Calculated properties

Q: What does r2SCAN+rVV10 give for N<sub>2</sub>O adsorbate on a clean bixbyite Y<sub>2</sub>O<sub>3</sub>(111) slab (coverage 0.52 per nm², intact)?
A: The shortest O(adsorbate)-Y(surface) bond length is 2.82 Å, the largest Δd(N-O) on adsorption is 0.018 Å and the largest change in N-N bond length on adsorption is -0.009 Å.